DFT results

The initial uptake of MoO2Cl2 after the inhibitor (dimethylamino)trimethylsilane (100 Pa; a full layer wherever it stays) on Ru(0001), with a full layer of H in fcc hollows versus amorphous HfO2 with 6.7 OH per nm² (precursor partial pressure 10 Pa) was studied in transition-state theory on r2SCAN+rVV10 (no better than guessing on published processes) (remark: this method missed its lab check on sticking probabilities; first steps on ideal surfaces, not a film's selectivity; one patch of a glass that a learned potential made; the limits are for a further step that takes 1 s or no time; this approach missed its lab check on selectivity), where its lower limit of log10 of the uptake rate on H-covered Ru over that on HfO2 (250 °C) equals -12.3 and its upper limit of log10 of the uptake rate on H-covered Ru over that on HfO2 (250 °C) equals -7.6.